Simulation summary

1. monoclinic barium chromium fluoride BaCrF5 (C2/c, No. 15): r²SCAN+U mean Cr spin moment together with the spin it induces in its surroundings 3 μ_B
2. alpha-MnTe: DFT-r2SCAN mean Mn spin moment together with the spin it induces in its surroundings 4.75 μ_B
3. orthorhombic Zr6FeNi intermetallic (Amm2, No. 38): DFT-r2SCAN mean Fe spin moment together with the spin it induces in its surroundings 1.14 μ_B
4. monoclinic potassium lithium manganese nitride KLiMnN2 (C2/m, No. 12): DFT-r2SCAN mean Mn spin moment together with the spin it induces in its surroundings 2.3 μ_B
5. SrMoF5 (C2/c): r²SCAN+U mean Mo spin moment together with the spin it induces in its surroundings 3 μ_B
6. BaSrMnTe3 (Cmcm): DFT-r2SCAN mean Mn spin moment together with the spin it induces in its surroundings 4.93 μ_B
7. rhombohedral TlNiAsO4 (R-3, No. 148): r²SCAN+U mean Ni spin moment together with the spin it induces in its surroundings 2 μ_B
8. Nb4VSn2 (R-3m): DFT-r2SCAN mean V spin moment together with the spin it induces in its surroundings 1.29 μ_B
9. tetragonal silver iridium fluoride AgIrF6 (I-4m2, No. 119): DFT-r2SCAN mean Ir spin moment together with the spin it induces in its surroundings 2 μ_B
10. tetragonal francium manganese fluoride Fr2MnF4 (I4/mmm, No. 139): r²SCAN+U mean Mn spin moment together with the spin it induces in its surroundings 5 μ_B
11. tetragonal magnesium tantalum molybdenum oxide MgTaMoO6 (P42nm, No. 102): r²SCAN+U mean Mo spin moment together with the spin it induces in its surroundings 1 μ_B
12. orthorhombic magnesium nickel oxide Mg2NiO3 (Immm, No. 71): DFT-r2SCAN mean Ni spin moment together with the spin it induces in its surroundings 1.93 μ_B